| crystal | space group | functional | inverse absorption coefficient α⁻¹ at 30.4 nm from time-dependent density functional theory [nm] | inverse absorption coefficient α⁻¹ at 58.4 nm from time-dependent density functional theory [nm] | reflectance at a wavelength of 30.4 nm from time-dependent density functional theory [%] | reflectance at a wavelength of 58.4 nm from time-dependent density functional theory [%] | ratio of the absorption depth at 30.4 nm to that at 58.4 nm |
|---|---|---|---|---|---|---|---|
| monoclinic europium sulfide (EuS2) | P21/c | LDA | 32.2 | 17.2 | 0.75 | 4.9 | 1.9 |